Computed values

A C atom (bonded to 2 O, and to O and Hf of the surface) of intact adsorbed CO2 on bare monoclinic HfO2(001) (coverage 0.95 per nm²) was studied in r2SCAN on r2SCAN+rVV10 geometries (remark: the surface is metastable, as it has a lower form; less sure, as electrons probably drifted into a level that the hole pulls down), where its Bader charge on C in the core-hole state, including the charge of the hole equals 0.94 e and its screening electrons gained by the adsorbate with the core hole (Bader count, which overstates charge transfer) equals 0.96.

a shorted capacitor of polar (Pca21) ZrO2 (001) between RhAl(110) electrodes (8 cation planes thick, CsCl-type RhAl strained to fit the film, abrupt single-domain model, polarization counted from cubic fluorite, polarized from bottom to top, with one O moved from the film's outermost layer into the electrode at the top interface, one per 80 Å², neutral cell, planes counted from the interface that the polarization points away from) was studied in r2SCAN+rVV10 (remark: not checked against measurements; an electrode reconstructed; the defect may be spread over several sites), where its average atoms-in-molecules (AIM) charge per cation in cation layer 7 equals 2.67 e and its average atoms-in-molecules (AIM) charge per cation in cation layer 8 equals 2.36 e.

SiC (F-43m) (under a constant hydrostatic pressure of 8 GPa, in tension along [100], other stresses relaxed, stress and strain counted from the hydrostatic state) was studied in DFT (r2SCAN), where its deformation enthalpy at 15% elongation equals 268.0 meV/atom, its deformation enthalpy at 17.5% elongation equals 364.7 meV/atom, its deformation enthalpy at 20% elongation equals 474.9 meV/atom, its deformation enthalpy at 22.5% elongation equals 597.9 meV/atom, its deformation enthalpy at 25% elongation equals 732.4 meV/atom and its deformation enthalpy at 27.5% elongation equals 877.3 meV/atom.

A Zn atom (in C2H5Zn; bonded to C, and to 2 O of the surface) of the adsorbed product of the step O-H* + ZnEt2 → O-ZnEt* + C2H6 on Ge(100)(2×1) with 0.5 ML OH and 0.5 ML H paired on each dimer, with OH confined to one side of the row (adsorbed at a surface density of 0.78 × 10¹⁴ per cm²) was studied in r2SCAN+rVV10 (remark: the product may have lower forms), where its bond length d(Zn-C) equals 1.93 Å, its shortest Zn(adsorbate)–O(surface) bond length equals 1.82 Å, its max. Zn-O bond length (adsorbate-substrate) equals 2.24 Å and its vertical distance above the highest heavy atom of the adsorbate-free surface equals 0.7 Å.